Computed values

[r2SCAN+D3(BJ)] AuC2N3 (Cmcm) (remark: doubtful): average distance from the Au site to its 2 nearest neighbors = 1.957 Å
[r²SCAN] MgAu2SiO4 (C2/m, no. 12): average distance from the Au site to its 2 nearest neighbors = 2.105 Å